{"formula": "Ni2AuSn4", "sg": "R-3m, #166", "xc": "r2SCAN", "modulus of elasticity in shear [GPa]": 42.9, "Young's modulus E [GPa]": 113, "Poisson's ratio σ": 0.31, "ρ [g cm⁻³]": 9.51, "hydrostatic bulk modulus [GPa]": 101, "universal anisotropic index": 0.37}
{"formula": "K3HSe2O8", "sg": "C2/c, #15", "xc": "r2SCAN", "modulus of elasticity in shear [GPa]": 13.6, "Young's modulus E [GPa]": 34.8, "Poisson's ratio σ": 0.28, "ρ [g cm⁻³]": 3.11, "hydrostatic bulk modulus [GPa]": 25.8, "universal anisotropic index": 0.59}
{"formula": "LaGa(PO4)2", "sg": "P-3, #147", "xc": "r2SCAN", "modulus of elasticity in shear [GPa]": 58.5, "Young's modulus E [GPa]": 139, "Poisson's ratio σ": 0.19, "ρ [g cm⁻³]": 4.67, "hydrostatic bulk modulus [GPa]": 69.7, "universal anisotropic index": 0.47}
{"formula": "Sr2La4As3O2", "sg": "I4/mmm, #139", "xc": "r2SCAN+rVV10", "modulus of elasticity in shear [GPa]": 36.3, "Young's modulus E [GPa]": 92.5, "Poisson's ratio σ": 0.28, "ρ [g cm⁻³]": 5.75, "hydrostatic bulk modulus [GPa]": 68.8, "universal anisotropic index": 0.11}